Calculated properties

compound, space group, theory, remark, calculated band gap Eg [eV]
Au1 Na1 O4 Pt1, Imma, HSE06, -, 0.77
Cr2 O8 Tb1 Y1, F222, HSE06, 4f levels left out, 1.98
O4 V2 Zn1, I41/a, HSE06, -, 2.78
Ca2 Fe1 Li1 N2, P42/mnm, HSE06, -, 1.75
CdZnF5, C2/c, r²SCAN, -, 0.00
ordered ZrNiCuIn0.5Al0.5, P-4m2, r²SCAN, -, 0.00
Ag1 Cl8 H2 Mn1, C2/m, r2SCAN+U+rVV10, -, 0.60
Ni3 S8, R-3, HSE06, -, 0.00
B1 Co4 U1, P6/mmm, r²SCAN, -, 0.00
O4 Pu1 Sr1, C2/m, HSE06, -, 1.38
CaVP2O7, P21/c, r2SCAN+U, -, 3.16
Mn1 Nb2 V3, P63/mmc, r²SCAN, -, 0.00
Ag1 F11 Sb2, I4/mcm, HSE06, -, 3.65
Cu3 O4 Si1, I-42m, HSE06, -, 0.63
B2 O6 Ru1 Sr1, R-3, HSE06, -, 2.08
Cd1 K2 S4 Zn2, C2/m, HSE06, -, 2.92